HISS run on inverse Heusler Fe2CoSi in F-43m, #216, -0.75% biaxial strain in the (001) plane (remark: doubtful: the cells may be in different spin or electronic states, so their differences needn't come from the stated change; without LO-TO splitting) finished: highest zone-center phonon frequency = 350 cm-1
DFT-r2SCAN run on stannite-type Ag2ZnSnS4, +0.5% biaxial strain in the (001) plane (remark: without LO-TO splitting) finished: highest zone-center phonon frequency = 335 cm-1
PET-OMat-S (machine-learned potential) run on monoclinic In2AlAs2Bi in Cm, #8 (remark: without LO-TO splitting) finished: highest zone-center phonon frequency = 323 cm-1
DFT-r2SCAN run on TaNb2AsBi2 in Imm2 (remark: without LO-TO splitting) finished: highest zone-center phonon frequency = 241 cm-1
DFT-PBEsol run on orthorhombic PbLaAuSeTe2 in Cmcm, #63 (remark: without LO-TO splitting) finished: highest zone-center phonon frequency = 155 cm-1
SevenNet-l3i5 (machine-learned potential) run on LaBiSc2O6 in R3 (remark: without LO-TO splitting) finished: highest zone-center phonon frequency = 620 cm-1
DFT-PBEsol run on rhombohedral Sr2PtSe in R-3m, #166 (remark: without LO-TO splitting) finished: highest zone-center phonon frequency = 164 cm-1
DFT-PBEsol run on monoclinic K2RbSc3Se6 in Cm, #8 (remark: without LO-TO splitting) finished: highest zone-center phonon frequency = 278 cm-1
DFT-PBEsol run on tetragonal HfIn2Ga in I-4m2, #119, on the lattice of HfIn2Al (remark: without LO-TO splitting) finished: highest zone-center phonon frequency = 174 cm-1
DFT-HSE06 run on VIrGe in F-43m (remark: without LO-TO splitting) finished: highest zone-center phonon frequency = 242 cm-1
EAM (force field) run on L12 Ni3Fe, +1.2% biaxial strain in the (001) plane (remark: without LO-TO splitting) finished: highest zone-center phonon frequency = 310 cm-1
DFT-PBEsol run on orthorhombic SrLaAgSSe2 in Cmcm, #63 (remark: without LO-TO splitting) finished: highest zone-center phonon frequency = 246 cm-1
DFT (LDA) run on rhombohedral Sn2STe in R-3m, #166, at 2 GPa (remark: without LO-TO splitting) finished: highest zone-center phonon frequency = 170 cm-1
SevenNet-l3i5+D3(BJ) (machine-learned potential) run on tetragonal BiSbOS2 in P4/nmm, #129, +3% biaxial strain in the (001) plane (remark: without LO-TO splitting) finished: highest zone-center phonon frequency = 487 cm-1
DFT-PBEsol run on tetragonal TaZnGaMg in I-4m2, #119, on the lattice of TaZnGaAl (remark: without LO-TO splitting) finished: highest zone-center phonon frequency = 397 cm-1
DFT-r2SCAN run on tetragonal K2CdZrO4 in I-4, #82 (remark: without LO-TO splitting) finished: highest zone-center phonon frequency = 718 cm-1
DFT-HSE06 run on tetragonal Hf2Zr2CN3 in P4mm, #99 (remark: without LO-TO splitting) finished: highest zone-center phonon frequency = 590 cm-1
DFT-PBEsol run on rhombohedral NaTaN2 in R-3m, #166, at 2.5 GPa (remark: without LO-TO splitting) finished: highest zone-center phonon frequency = 673 cm-1
BEEF-vdW run on trigonal Mo3S3Se2Te in P3m1, #156, +1.6% uniaxial strain along [1-100] (remark: without LO-TO splitting) finished: highest zone-center phonon frequency = 430 cm-1
DFT-PBEsol run on trigonal IrCu2Al3 in P-3m1, #164 (remark: without LO-TO splitting) finished: highest zone-center phonon frequency = 332 cm-1
DFT-r2SCAN run on TiNiGa in P-62m, -1% biaxial strain in the (10-10) plane (remark: without LO-TO splitting) finished: highest zone-center phonon frequency = 278 cm-1
CHGNet 0.3.0 (machine-learned potential) run on cubic WRu3 in Pm-3m, #221 (remark: without LO-TO splitting) finished: highest zone-center phonon frequency = 96 cm-1
HSE12s run on MgRhPdGa in F-43m (remark: without LO-TO splitting) finished: highest zone-center phonon frequency = 306 cm-1
DFT-HSE06 run on tetragonal Sr2MgLi in P4mm, #99 (remark: without LO-TO splitting) finished: highest zone-center phonon frequency = 252 cm-1
PET-OMAD-S (machine-learned potential) run on cubic Rb2NaCaF6 in Fm-3m, #225 (remark: without LO-TO splitting) finished: highest zone-center phonon frequency = 410 cm-1
PET-OMat-S+D3(BJ) (machine-learned potential) run on tetragonal Sc2CS in I-42d, #122 (remark: without LO-TO splitting) finished: highest zone-center phonon frequency = 635 cm-1
DFT (LDA) run on cubic Na3TeF in Pm-3m, #221, -2.4% biaxial strain in the (001) plane, other dimensions held (remark: without LO-TO splitting) finished: highest zone-center phonon frequency = 312 cm-1
PET-MAD-S 1.6 (machine-learned potential) run on orthorhombic MoC in Cmcm, #63 (remark: without LO-TO splitting) finished: highest zone-center phonon frequency = 584 cm-1
DFT-r2SCAN run on rhombohedral Mg2CdZnO4 in R3m, #160 (remark: without LO-TO splitting) finished: highest zone-center phonon frequency = 610 cm-1
Stillinger-Weber (force field) run on monoclinic HgZnSeTe in Cc, #9 (remark: without LO-TO splitting) finished: highest zone-center phonon frequency = 307 cm-1
PET-OMAD-S (machine-learned potential) run on orthorhombic YRuIr in Imma, #74, -1.5% biaxial strain in the (001) plane (remark: without LO-TO splitting) finished: highest zone-center phonon frequency = 252 cm-1
r2SCAN+D3(BJ) run on tetragonal ZrTe in P4/nmm, #129 (remark: without LO-TO splitting) finished: highest zone-center phonon frequency = 204 cm-1